Computed values

With r2SCAN on HSE06 geometries, we obtain for Li replacing Ga adjacent to Zn replacing Ga in hexagonal GaN (charge -1, spin 1, about Cs symmetry, nucleus: Ga with 4 N at 1.90 to 1.95 Å, 1.95 Å from the atom with the most spin, mean of 2 alike) a CQ(⁶⁹Ga) of 16.5 MHz and a Voronoi spin population of the atom of -0.007 electrons.
Calculations on Mo on Ga's site in beta-Ga2O3 in C2/m (charge 0, spin 3/2, on the Ga site with 6 O at a mean 2.00 Å, about Cs symmetry, nucleus: Ga with 4 O at 1.82 to 1.86 Å, 3.37 Å from the atom with the most spin, mean of 2 alike) with PBEsol on HSE06 geometries yield a CQ(⁶⁹Ga) of 14.2 MHz and a Voronoi spin population of the atom of 0.008 electrons.